DFT results

1. low-density a-InGaZnO$_4$ (ρ = 5.53 g/cm³), O atom (bonded to 1 In, 1 Ga and 2 Zn; 2.61 Å from the defect) at an O vacancy holding one H (charge -1; as H on metal; the missing O was bonded to 3 In and 1 Zn; nearest metals In at 1.7 Å, Zn at 2.0 Å, In at 2.5 Å, In at 2.7 Å and In at 2.8 Å): DFT-r2SCAN (remark: such values missed their lab check; a learned potential made the glass; it may ionize in a larger cell; metals trap two of the electrons, and in HSE06 such forms are almost never as stable as charge +1) ¹⁷O C_Q -3.06 MHz, EFG asymmetry parameter η 0.39